Computed values

Task: estimate the rVV10 result for 1T-zirconium ditelluride [P-3m1, #164] (under uniaxial strain of +3% in the [11-20] direction).
Answer: mean atomic volume 31.8 Å³/atom